DFT results

YAlN2 [P3m1], -2% biaxial strain in the (0001) plane by DFT (LDA) -> effective mass of electrons 0.28 mₑ
B1 PbSe, +2.4% uniaxial strain along [001] by DFT-PBE -> effective mass of electrons 0.13 mₑ; vs measured: unstrained PbSe (Fm-3m): electron mass 0.07 m_e (300 K)
NaInO2 [R-3m] by DFT (LDA) -> effective mass of electrons 0.27 mₑ
rock-salt SrS, -1.2% uniaxial strain along [111] by DFT (LDA) -> effective mass of electrons 0.38 mₑ